Computed values

- Hf2SSe3, sheet: HLE17 ionization potential (IP) 7.35 eV
- ZrAgAl (space group P31m), neutral Ag interstitial, 27-atom cell: HSE06 hybrid DFT DOS within ~0.4 eV of EF 0.427 states/eV per atom